compound; symmetry; system; method; remark; result
cubic Sc2O3; Ia-3; Sr on Sc's site, on the 8a site with 6 O neighbours at a mean 2.12 Å; r²SCAN with HSE06 band edges + a polaron self-interaction correction; "a lower state may be missing; a charge may not be stable; such peaks were too low in GaN; this method missed its lab check on levels"; PL peak position for radiative electron capture by the 0 charge state 3.52 eV
rhombohedral Bi3SbTe6; No. 166; Ru_i center, an ordered alloy; r²SCAN+rVV10 with HSE06 band edges; "a lower state may be missing; a charge may not be stable; such peaks were too low in GaN; this method missed its lab check on levels"; luminescence band maximum for radiative capture of a hole by the defect with charge +1 0.29 eV
cubic ordered Ga0.875Al0.125As; F-43m; aluminum-site bismuth, ordered alloy; r²SCAN with HSE06 band edges; such peaks were too low in GaN; luminescence band maximum for radiative capture of a hole by the defect with charge 0 0.69 eV
monoclinic Al7BN8; No. 8; Ni_i center, an ordered alloy; r²SCAN with HSE06 band edges; "a lower state may be missing; such peaks were too low in GaN"; PL peak position for radiative electron capture by the +1 charge state 1.98 eV
monoclinic GaAl7N8; No. 8; Mn_i center, an ordered alloy; r²SCAN with HSE06 band edges; "a lower state may be missing; such peaks were too low in GaN"; PL peak position for radiative electron capture by the +2 charge state 2.16 eV
BN; F-43m; Au on B's site; r²SCAN with HSE06 band edges; such peaks were too low in GaN; luminescence band maximum for radiative capture of a hole by the defect with charge -1 2.57 eV
Aurivillius-phase strontium bismuth tantalate; No. 36; Ir_Ta center; r²SCAN with HSE06 band edges; such peaks were too low in GaN; luminescence band maximum for radiative capture of a hole by the defect with charge -1 1.36 eV